Calculated properties

We ran DFT (r2SCAN) on LiZrRhSi (F$\bar{4}$3m) and found that its ΔE$_{f}$ is -0.86 eV atom⁻¹.

When BaIn2O4 (P21/m) is calculated with HISS+SOC, the average electron effective mass is 0.35 m_e.

We ran DFT-PBEsol on ScBiO$_{3}$ (Cc) (biaxially strained by +3% in the (100) plane) and found that its lowest zone-center optical phonon frequency (negative if imaginary) is 24.47 1/cm, its mean high-frequency relative permittivity is 5.775 and its n$_{∞}$ (orientational average) is 2.403.

We ran PET-OMat-S+D3(BJ) (machine-learned potential) on Ba2TlInSb2 (Cm) and found that its volume is 37.7 Å³ per atom.